Computed values

Sr2TeCl2 (Ibam) by PBE → ρ_calc 3.051 g/cm^3, average distance from each atom to its closest neighbor 2.972 Å, lattice parameter a 8.031 Å, cell length b 10.66 Å, cell length c 9.505 Å, ⟨dNN⟩ (Te site, 4-fold coordination) 3.233 Å
MoW2TaP4 (Cm) by PET-OMAD-S (machine-learned potential) → mean atomic volume 14 Å^3/atom
LaCsCl4 (R-3m), P = 1.5 GPa by PBEsol (remark: without LO-TO splitting) → top zone-centre optical mode 253 cm-1
HgNaP (P6_3mc) by BLYP → c44 4.99 GPa, isotropic Poisson ratio (VRH) 0.296
GaIn2YN4 (I4/mmm) by PBE → mean atomic volume 13 Å^3/atom
MgCdSe2 (Aem2) by HSE06@PBE → calculated electronic band gap 2.4 eV
GeSSe (P3m1), (0001)-plane biaxial strain: -0.8% by PBE+D3(BJ) → lattice parameter a 3.477 Å, cell length c 5.871 Å, ρ_calc 4.961 g/cm^3, average distance from each atom to its closest neighbor 2.471 Å, shortest bond length from Se to its first coordination sphere 2.529 Å, distance from Se to its farthest first-shell neighbor 2.529 Å [expt.: unstrained GeSSe (α): density = 4 g/cm³]
FeRuCe2Si2 (P-4m2) by PET-OMat-S (machine-learned potential) (remark: without LO-TO splitting) → top zone-centre optical mode 375 cm-1
hafnium monosilicide (Cmmm) by PBEsol → electronic density of states near the Fermi level (within about 0.2 eV) 0.432 states/eV per atom, average vF 5.150 10⁵ m/s
SiNb2N3 (P-3m1) by PBEsol → electronic density of states near the Fermi level (within about 0.4 eV) 0.326 states/eV per atom
antiperovskite TlSc3C by r2SCAN → calculated electronic band gap 0.0 eV
InAl2AsSb2 (Cm) by PET-MAD-S 1.6 (machine-learned potential) → mean atomic volume 29 Å^3/atom
ordered Sn0.5Ge1.5SiN4 (Pm) by PET-OMAD-S (machine-learned potential) → isotropic shear modulus μ (Hill approximation) 76.44 GPa, polycrystalline Young's modulus (Hill) 198.5 GPa, isotropic Poisson ratio (VRH) 0.298, Vickers hardness (empirical model) 11.54 GPa, longitudinal sound velocity vl (polycrystalline) 7.394 km/s, polycrystalline transverse sound velocity 3.966 km/s
NbTaO5 (I4mm) by revTPSS (remark: doubtful: it includes the strain energy of another functional's geometry) → ΔHf -2.4 eV/atom
MnCrSi2 (P2_1), +3% strain applied along the [010] axis by PBE → lattice parameter a 4.545 Å, cell length b 4.681 Å, cell length c 4.553 Å, ρ_calc 5.592 g/cm^3, average distance from each atom to its closest neighbor 2.319 Å, shortest bond length from Mn to its first coordination sphere 2.297 Å
NiPtSi2 (Pmn2_1) by WC → electronic density of states near the Fermi level (within about 0.2 eV) 0.279 states/eV per atom